Calculated properties

crystal & case & method & remark & bond dissociation energy at 0 K [eV] \\
\hline
gas-phase AlCl2(AsH3) fragmenting into AlCl(AsH3) and atomic chlorine & - & CCSD(T)//ωB97X-D3(BJ) & not checked against measurements & 3.30 \\
cleavage of the HOCO–OH bond in gas-phase CO(OH)$_{2}$ & parent molecule: carbonic acid & B2GP-PLYP-D3(BJ)//ωB97X-D3(BJ) & not checked against measurements & 4.70 \\
the gas-phase dissociation GaMeCl2 → GaMeCl + Cl & - & B2GP-PLYP-D3(BJ)//ωB97X-D3(BJ) & not checked against measurements & 4.36 \\
gas-phase dissociation SiH3(Me-amd) → SiH2(Me-amd) + H & Me-amd: N,N'-dimethylacetamidinato & CCSD(T)//ωB97X-D3(BJ) & not checked against measurements & 3.89 \\
gas-phase dissociation AlMe2(SiMe3) → AlMe(SiMe3) + CH3 & - & B2GP-PLYP-D3(BJ)//ωB97X-D3(BJ) & not checked against measurements & 3.33 \\
dissociation of SnF$_{3}$Cl into SnF$_{2}$Cl and F in the gas phase & - & CCSD(T)//ωB97X-D3(BJ) & not checked against measurements & 4.70 \\
dissociation of SnFCl$_{2}$ into SnCl$_{2}$ and F in the gas phase & - & PBE0-D3(BJ)//ωB97X-D3(BJ) & not checked against measurements & 2.84 \\
the gas-phase dissociation PH2(NEtMe) → PH(NEtMe) + H & - & ωB97M-V//ωB97X-D3(BJ) & not checked against measurements & 3.13 \\
dissociation of AsCl$_{2}$(SH) into AsCl(SH) and Cl in the gas phase & - & ωB97M-V//ωB97X-D3(BJ) & not checked against measurements & 3.13 \\
dissociation of WHF$_{5}$ into WF$_{5}$ and H in the gas phase & - & ωB97M-V//ωB97X-D3(BJ) & not checked against measurements & 1.91 \\
gas-phase dissociation Sn(dmamp) → Sn + dmamp & dmamp: 1-dimethylamino-2-methyl-2-propoxo & B2GP-PLYP-D3(BJ)//ωB97X-D3(BJ) & not checked against measurements; an atom's spin-orbit lowering may be too small & 3.97 \\
the gas-phase dissociation ZrCp(OH) → ZrCp + OH & - & B2GP-PLYP-D3(BJ)//ωB97X-D3(BJ) & not checked against measurements; a ground state's spin is unsure & 5.82 \\